First-principles data

Formula & Symmetry & System & Theory & Remark & Result \\
\hline
Au1 Lu1 Si1 & P$\bar{6}$m2 & +2.25% uniaxial strain along [0001] & DFT (r2SCAN) & - & density of states within about 0.2 eV of the Fermi energy 0.313 states/eV per atom \\
B1 Mg2 Pt4 & Cmmm & at 9 GPa & SCAN & - & density of states within about 0.2 eV of the Fermi energy 0.285 states/eV per atom \\
Pt1 Ru7 & Fmm2 & - & WC & - & density of states within about 0.2 eV of the Fermi energy 0.863 states/eV per atom \\
Hf2Ir2CoNiAl2 & P-4m2 & -2% uniaxial strain along [100] & DFT (r2SCAN) & - & density of states within about 0.2 eV of the Fermi energy 0.409 states/eV per atom; degree of spin polarisation around E$_{F}$ 33.23 %; maximum spin magnetic moment on a single atom 1.402 Bohr magnetons; strain energy E$_{s}$ 3.680 meV per atom; stress along the uniaxial loading direction (positive for tension) -4.153 GPa \\
Mo5 Ta3 & Imm2 & at 4 GPa & optB88-vdW & - & density of states within about 0.2 eV of the Fermi energy 0.485 states/eV per atom \\
Cu1 Ge1 O1 S1 & P4/nmm & - & r2SCAN+rVV10 & - & density of states within about 0.2 eV of the Fermi energy 0.333 states/eV per atom \\
V7Mo2 & C2/m & +1.5% biaxial strain in the (100) plane & DFT (r2SCAN) & - & density of states within about 0.2 eV of the Fermi energy 1.310 states/eV per atom; strain energy E$_{s}$ 6.129 meV per atom; average in-plane normal stress (+ tensile, − compressive) 4.585 GPa \\
Pt5ZnP & P4/mmm & at 10 GPa & OFR2 & - & density of states within about 0.2 eV of the Fermi energy 0.421 states/eV per atom \\
Ag1 Cu1 & R$\bar{3}$m & - & vdW-DF-cx & - & density of states within about 0.2 eV of the Fermi energy 0.284 states/eV per atom; average Fermi velocity 12.26 10⁵ m/s \\
Ga1 Pu1 & I4/mmm & - & DFT-PBEsol & - & density of states within about 0.2 eV of the Fermi energy 2.243 states/eV per atom; degree of spin polarisation around E$_{F}$ 81.33 %; maximum spin magnetic moment on a single atom 5.253 Bohr magnetons \\
1T-NbS$_{2}$ & - & at 2 GPa & GFN1-xTB (tight binding) & - & density of states within about 0.2 eV of the Fermi energy 1.069 states/eV per atom; average Fermi velocity 2.199 10⁵ m/s \\
K1 Np2 Se6 & Immm & - & PBEsol+SOC & doubtful: the average over energy may be far from the value at the Fermi level itself, and can even change the other way & density of states within about 0.2 eV of the Fermi energy 1.514 states/eV per atom \\